[r²SCAN with broken-symmetry determinants] OV⁰ in strained 3C-SiC (3 side C atoms, ε = (−1.5, −1.5, +1)%): zero-spin state above the triplet = 0.19 eV